Computed values

When glassy Ge0.17Te0.64Se0.19 is calculated with r2SCAN+rVV10 (remark: a learned potential made the glass; this method failed its lab check; its conductivities tend to be low), the Allen-Feldman thermal conductivity at room temperature is 0.123 W m-1 K-1 and the thermal diffusivity α at room temperature is 0.107 mm²/s.